cubic GaCoFeSi (F-43m), (110) face, 7.9-Å-thick slab by HSE06 hybrid DFT -> calculated band-gap energy 0.0 eV
monoclinic Al4Au2PtAg (P21) by r2SCAN+SOC (remark: doubtful: it includes the strain energy of another functional's geometry) -> formation enthalpy -0.5 eV/atom
orthorhombic MoKCs2Br3Cl3 (Fmm2) by optPBE-vdW (remark: doubtful) -> directionally averaged hole effective mass (harmonic mean) 3.262 mₑ
triclinic Ag2HPS4 (P1), Ge incorporated on the P sublattice, 1 out of 4 by DFT (PBEsol) -> substitution energy 0.4 eV
Ti2Pt2S5O3 (Cm) by r2SCAN meta-GGA -> average nearest-neighbor distance around O (CN = 3) 2.121 angstrom, average nearest-neighbor distance around S (CN = 3) 2.416 angstrom
rhombohedral Al4Cu2Fe (R-3m) by MS-B86bl -> DOS within ~0.2 eV of EF 0.330 states/eV per atom
tetragonal VInCd2As4 (I-4), Ti incorporated on the vanadium sublattice, 1 out of 4 by DFT (PBEsol) -> substitution energy -0.7 eV
hexagonal AlCaAsO (P63mc), (11-20) face, 9.7-Å-thick slab by r2SCAN meta-GGA -> electron affinity χ 2.3 eV
rhombohedral Ga4Pd2PtBa (R-3m), In incorporated on the Ga sublattice (13-fold site), 1 out of 16 by r2SCAN meta-GGA -> DOS within ~0.4 eV of EF 0.355 states/eV per atom
tetragonal Bi2Fe (I4/mcm) by HSE12 -> magnetic moment 0.9 μB per atom
SnSi15 (Pmm2), Ge substituting for Si (site 2 of 11), 1 in 30 by r2SCAN meta-GGA -> calculated widest band gap in the vicinity of the Fermi level 0.461 eV, calculated ε(lowest unoccupied) − ε(highest occupied) 0.461 eV
triclinic Zn3Rb6PTe5 (P1), middle pair by DFT-LDA (remark: doubtful: it includes the strain energy of another functional's geometry) -> defect pairing energy (negative when pairing is favourable) -0.063 eV